Calculated properties

According to optB86b-vdW, a parallel bilayer of CdI2-type ZnBr2 on GaSe in AbbA AbC stacking (site order bottom to top, uppercase = anion, coherently strained layers) (remark: not checked against measurements; sensitive to the choice of valence shells) has a ΔE relative to the AbbA BcA configuration of 61.55 meV per unit cell and a van der Waals gap (distance between facing atomic planes) of 3.825 angstrom.